Calculated properties

The (001) facet of stishovite (silica) (8.1 Å thick film) was studied in MACE-MPA-0+D3(BJ) (machine-learned potential), where its surface energy equals 2.96 J/m2. Experiment gives SiO2 (amorphous) a mean surface energy of 0.259 J/m² (296 K, heat of solution).